tetragonal Sc3SiN (space group P4/mbm, #127) by DFT (r2SCAN) => lattice parameter a 6.085 angstrom, c 4.399 angstrom, volumetric mass density 3.608 g/cm^3, average nearest-neighbor distance 2.316 angstrom, shortest interatomic distance 2.184 angstrom
hexagonal PtLuAs (space group P63/mmc, #194), gold at the platinum position, substituted fraction x = 1/12 by MACE-MPA-0 (machine-learned potential) => substitution energy 0.76 eV
orthorhombic Y2Te3(100) slab (space group Fddd, #70), 8.6 Å thick by DFT-PBEsol => specific surface energy 0.73 J/m2
benitoite-type BaSi4O9 by SevenNet-0+D3(BJ) (machine-learned potential) => enthalpy of formation -2.95 eV per atom